cubic CsW2N6 (Fd-3m, cubic), under 7.5 GPa
functional: PBE
electronic density of states near the Fermi level (within about 0.4 eV): 0.950 states/eV per atom

trigonal AlB2As3 (P-3m1, trigonal), under 3 GPa
functional: LDA
electronic density of states near the Fermi level (within about 0.4 eV): 0.331 states/eV per atom

quadruple perovskite calcium copper ruthenate
functional: LAK
remark: doubtful: the cell isn't fully relaxed
electronic density of states near the Fermi level (within about 0.4 eV): 0.471 states/eV per atom
DOS spin polarization near EF: -11.59 %
maximum spin magnetic moment on a single atom: 1.346 Bohr magnetons

monoclinic SnCdO2 (Cm, monoclinic), Cm chemical order, 33% hetero-pairs
functional: PBE
electronic density of states near the Fermi level (within about 0.4 eV): 0.085 states/eV per atom
energy measured from that of the Cm ordering with an unlike-pair fraction of 100%: 91.29 meV per atom

hexagonal LuRe6Sn6 (P6/mmm, hexagonal), under biaxial strain of +2.4% in the (0001) plane
functional: PBE
electronic density of states near the Fermi level (within about 0.4 eV): 0.921 states/eV per atom

trigonal SbB2As3 (P-3m1, trigonal)
functional: r2SCAN+rVV10
electronic density of states near the Fermi level (within about 0.4 eV): 0.292 states/eV per atom

orthorhombic VW2NbS8 (Pmm2, orthorhombic), under biaxial strain of +0.8% in the (010) plane
functional: r2SCAN+D3(BJ)-ATM
electronic density of states near the Fermi level (within about 0.4 eV): 0.171 states/eV per atom
DOS spin polarization near EF: -36.24 %
maximum spin magnetic moment on a single atom: 1.056 Bohr magnetons

monoclinic HfTi5N6 (C2/m, monoclinic), under biaxial strain of +1.6% in the (010) plane
functional: RPBE
electronic density of states near the Fermi level (within about 0.4 eV): 0.454 states/eV per atom
strain-induced change in total energy: 8.245 meV per atom
mean in-plane normal stress in the tension-positive convention: 7.815 GPa